DFT results

formula, case, method, remark, result
bare GaN(10-10), "Cl atom (bonded to Zr, and to Ga of the surface; one of 4 alike) of intact adsorbed ZrCl4, coverage 1.01 per nm²", HSE06 ΔSCF on r2SCAN+rVV10 geometries, not checked against measurements, Cl 2p3/2 XPS chemical shift referenced to the Cl atom bonded to Zr in the free ZrCl4 molecule -1.92 eV
clean AlN(10-10), "Cl atom (in Cl3Si; bonded to Si; Cl-Si 2.02 Å; one of 2 alike) of the adsorbed product of the step Si2Cl6 → SiCl3* + SiCl3* (SiCl3 = trichlorosilyl), surface concentration Γ = 1.08 nm⁻²", r2SCAN ΔSCF on r2SCAN+rVV10 geometries, not checked against measurements; the product may have lower forms, Cl 2p3/2 XPS chemical shift referenced to the Cl atom bonded to Si in the free Si2Cl6 molecule -1.32 eV; initial-state component of the Cl 2p3/2 binding energy shift with respect to Cl bound to Si in gaseous Si2Cl6 -0.21 eV; final-state component ΔE_final of the Cl 2p3/2 shift from Cl bonded to Si in Si2Cl6 gas -1.11 eV
non-crystalline SiO2 carrying 4.1 OH per nm² of surface, "Cl atom (in Cl2Ta; bonded to Ta) of the adsorbed product of the step O-H* + (O)2TaCl3* → (O)3TaCl2* + HCl (earlier: TaCl5 binds at O-H and loses Cl as HCl, then the grafted group loses Cl as HCl to another O-H), surface concentration Γ = 0.69 nm⁻²", PBEsol ΔSCF on r2SCAN+rVV10 geometries, "not checked against measurements; one small patch, and a learned potential made the glass; the surface is metastable, as it has a lower form; the product may have lower forms", EB(Cl 2p3/2) minus mean EB of the 5 Cl bonded to Ta in gaseous TaCl5 -0.25 eV
clean cubic TaN(100) in a distorted geometry, "Cl atom (bonded to Si) of intact adsorbed Si2Cl6, surface concentration Γ = 0.65 nm⁻²", PBEsol ΔSCF on r2SCAN+rVV10 geometries, "not checked against measurements; the thin slab distorts; the surface is metastable, as it has a lower form; partly dissociated, with a bond stretched by over 18%; the slab is probably too thin, so it may be 0.4 eV off; a charge-transfer final state, so the main line may lie higher", "BE(Cl 2p3/2) + Φ(adsorbate-free surface) − BE(Cl 2p3/2, Cl bonded to Si in Si2Cl6 gas) -3.20 eV"
clean TiN(100), "Cl atom (bonded to Si, and to Ti of the surface; Cl-Si 2.35 Å, Cl-surface Ti 2.52 Å; one of 2 alike) of intact adsorbed SiMeCl3, surface concentration Γ = 0.86 nm⁻²", PBEsol ΔSCF on r2SCAN+rVV10 geometries, "not checked against measurements; at best metastable, as a reacted form is lower", "core-level Cl 2p3/2 binding-energy shift (relative to Cl bonded to Si in gaseous SiMeCl3, after adding the adsorbate-free surface's work function) -3.90 eV"
bare CoSi2(111) slab whose topmost trilayer is Si–Co–Si, "Cl atom (in Cl3Nb; bonded to Nb) of reacted NbCl5 (split into Cl3Nb (on Co and Si) and 2 × Cl (on Si)), surface concentration Γ = 0.91 nm⁻²", r2SCAN ΔSCF on r2SCAN+rVV10 geometries, not checked against measurements; other products may be lower, "ΔEB(Cl 2p3/2) + Φ(adsorbate-free surface), relative to the average over 5 Cl bonded to Nb in gaseous NbCl5 -2.91 eV; initial-state part of the Cl 2p3/2 shift (relative to Cl bonded to Nb in gaseous NbCl5, a mean over 5 such atoms, after adding the adsorbate-free surface's work function) -0.89 eV; final-state (screening) part of the Cl 2p3/2 shift (relative to Cl bonded to Nb in gaseous NbCl5, a mean over 5 such atoms, after adding the adsorbate-free surface's work function) -2.02 eV"
bare Pd(111) slab, "Cl atom (bonded to Mo, and to Pd of the surface; one of 2 alike) of intact adsorbed MoO2Cl2, surface concentration Γ = 0.95 nm⁻²", RPBE ΔSCF on r2SCAN+rVV10 geometries, "not checked against measurements; at best metastable, as a reacted form is lower", "BE(Cl 2p3/2) + Φ(adsorbate-free surface) − BE(Cl 2p3/2, Cl bonded to Mo in MoO2Cl2 gas) -3.12 eV"
surface-hydroxylated m-HfO2(-111) (2.3 OH_t and 2.3 OH_br per nm²), "Cl atom (in Cl4W; bonded to W, and to Hf of the surface; Cl-W 2.64 Å, Cl-surface Hf 2.59 Å) of the adsorbed product of the step O-H* + WCl5 → O-WCl4* + HCl, surface concentration Γ = 0.76 nm⁻²", r2SCAN ΔSCF on r2SCAN+rVV10 geometries, not checked against measurements; the product may have lower forms, Cl 2p3/2 XPS chemical shift referenced to the Cl atom bonded to H in the free HCl molecule -3.75 eV; initial-state component of the Cl 2p3/2 binding energy shift with respect to Cl bound to H in gaseous HCl -0.99 eV; final-state component ΔE_final of the Cl 2p3/2 shift from Cl bonded to H in HCl gas -2.76 eV
bare GaAs(110), "Cl atom (bonded to Ta; one of 5 alike) of intact adsorbed TaCl5, coverage 0.74 per nm²", HSE06 ΔSCF on r2SCAN+rVV10 geometries, "not checked against measurements; less sure, as electrons probably drifted into a level that the hole pulls down", EB(Cl 2p3/2) minus mean EB of the 5 Cl bonded to Ta in gaseous TaCl5 -1.93 eV
bare Cu(111) slab, "Cl atom (bonded to 2 Al) of intact adsorbed Al2Cl6, surface concentration Γ = 1.14 nm⁻²", RPBE ΔSCF on r2SCAN+rVV10 geometries, "not checked against measurements; partly dissociated, with a bond stretched by over 18%; at best metastable, as a reacted form is lower", shift in Cl 2p3/2 core ionisation energy (binding energy plus adsorbate-free surface work function) relative to chlorine attached to 2 Al in Al2Cl6 gas -2.72 eV
bare Pt(111), "Cl atom (bonded to Mo, and to Pt of the surface; Cl-Mo 2.73 Å, Cl-surface Pt 2.34 Å) of intact adsorbed MoO2Cl2, coverage 0.94 per nm²", PBEsol ΔSCF on r2SCAN+rVV10 geometries, "not checked against measurements; partly dissociated, with a bond stretched by over 18%", "BE(Cl 2p3/2) + Φ(adsorbate-free surface) − BE(Cl 2p3/2, Cl bonded to Mo in MoO2Cl2 gas) -3.17 eV"
bare Al(111) slab, "Cl atom (in Cl4W; bonded to W, and to Al of the surface; one of 2 alike) of the adsorbed product of the step WCl5 → WCl4* + Cl*, surface concentration Γ = 0.91 nm⁻²", PBEsol ΔSCF on r2SCAN+rVV10 geometries, not checked against measurements; the product may have lower forms, "BE(Cl 2p3/2) + Φ(adsorbate-free surface) − BE(Cl 2p3/2, Cl bonded to H in HCl gas) -4.15 eV"
hydroxylated anatase TiO2 (001) facet with 4.7 singly coordinated OH groups per nm², "Cl atom (bonded to Al; accepting an H bond from O) of intact adsorbed AlMe2Cl, surface concentration Γ = 0.78 nm⁻²", PBEsol ΔSCF on r2SCAN+rVV10 geometries, "not checked against measurements; the real surface's full reconstruction is left out; at best metastable, as a reacted form is lower", Cl 2p3/2 CLS relative to Cl bonded to Al in gas-phase dimethylaluminium chloride -1.59 eV
"fluorinated wurtzite ZnO(0001), with 5.6 bridging F per nm²", "Cl atom (bonded to 3 Zn of the surface) of reacted SiMe3Cl (split into C3H9FSi (with F from the slab, with no bond to the surface) and Cl (on Zn)), surface concentration Γ = 0.92 nm⁻²", HSE06 ΔSCF on r2SCAN+rVV10 geometries, not checked against measurements; the slab has an unscreened polarization field; other products may be lower, shift in chlorine 2p3/2 binding energy from that of chlorine bonded to silicon in trimethylchlorosilane (TMCS) vapor -0.99 eV
bare Ta(110) slab, "Cl atom (in BCl; bonded to B) of reacted BCl3 (split into BCl (on Ta) and 2 × Cl (on Ta)), surface concentration Γ = 0.81 nm⁻²", RPBE ΔSCF on r2SCAN+rVV10 geometries, not checked against measurements; other products may be lower, "BE(Cl 2p3/2) + Φ(adsorbate-free surface) − BE(Cl 2p3/2, Cl bonded to B in BCl3 gas) -3.56 eV"
bare W(110) slab, "Cl atom (bonded to 3 W of the surface) of reacted SiH3Cl (split into SiH3 (on W) and Cl (on W)), surface concentration Γ = 0.88 nm⁻²", r2SCAN ΔSCF on r2SCAN+rVV10 geometries, not checked against measurements; other products may be lower, "BE(Cl 2p3/2) + Φ(adsorbate-free surface) − BE(Cl 2p3/2, Cl bonded to Si in SiH3Cl gas) -1.74 eV; Cl 2p3/2 BE shift, initial-state part (adsorbate-free surface WF added, reference: Cl bonded to Si in gas-phase SiH3Cl) 1.85 eV; Cl 2p3/2 BE shift due to final-state effects, referenced to Cl bound to Si in SiH3Cl vapor (WF of the adsorbate-free surface added to the BE) -3.59 eV"